Simulation summary

1. Al (space group Fm-3m), W-O pair (W on Al's site and interstitial O), 108-site supercell, 2.18 Å apart, sharing no host neighbours, O beside 3 Al: r2SCAN change in total relaxation volume on association of the two defects 3.1 Å3, largest displacement among the host lattice atoms 0.14 Å, Bader charge on W -3.10 e, nearest W–Al separation 2.64 Å, W off-site displacement 0.24 Å, Bader charge on O -1.75 e
2. Cu (space group Fm-3m), F-P pair (F on Cu's site and P on Cu's site), 108-site supercell, 3.93 Å apart, on lattice sites 4.37 Å apart, sharing 2 host neighbours: r2SCAN change in total relaxation volume on association of the two defects 0.3 Å3, largest displacement among the host lattice atoms 0.08 Å, Bader charge on F -0.75 e, nearest F–Cu separation 2.22 Å, F off-site displacement 0.47 Å, Bader charge on P -0.57 e
3. Ir (space group Fm-3m), N-O pair, with N interstitial and O substituting off-center for Ir,, 108-site supercell, 5.10 Å apart, sharing no host neighbours, N beside 4 Ir, O beside 3 Ir: r2SCAN change in total relaxation volume on association of the two defects -0.8 Å3, largest displacement among the host lattice atoms 0.43 Å, Bader charge on N -0.83 e, nearest N–Ir separation 1.92 Å, Bader charge on O -0.79 e, nearest O–Ir separation 2.00 Å
4. Ru (space group P63/mmc), Al_Ru-H_i pair, 96-site supercell, 3.54 Å apart, sharing 2 host neighbours, H beside 6 Ru: r2SCAN change in total relaxation volume on association of the two defects -0.1 Å3, largest displacement among the host lattice atoms 0.04 Å, Bader charge on Al 2.00 e, nearest Al–Ru separation 2.66 Å, Al off-site displacement 0.00 Å, Bader charge on H -0.20 e